DFT results

At the r2SCAN+rVV10 level, copper aluminum ditelluride (103) covered by aluminum(100), fit 4 (remark: this method failed a lab check: work of separation) shows a work of separation of 0.966 J/m2.
According to r2SCAN+rVV10, barium sulfide (100) covered by Ca$_{4}$P$_{2}$O(001) has a work of separation of 1.25 J/m2, a minimum distance across the interface d$_{min}$ of 2.79 Å and an interface dipole potential of 0.426 eV.
According to r2SCAN+rVV10, gallium arsenide (111)B covered by strontium nitride iodide (0001) has a work of separation of 0.157 J/m2, a minimum distance across the interface d$_{min}$ of 2.87 Å and an interface dipole potential of -0.0401 eV.
According to r2SCAN+rVV10, the interface between thallium(0001) and rock salt-type hafnium carbide (001) has a work of separation of 1.09 J/m2, a work of adhesion (capped at twice the metal surface energy) of 0.938 J/m2, a contact angle of 0 deg and an equilibrium interface separation d$_{eq}$ of 2.77 Å.